monoclinic CsIn2KO2 (space group No. 8), +3.6% shear strain between [001] and [010]
functional: r²SCAN
calculated band gap: 1.03 eV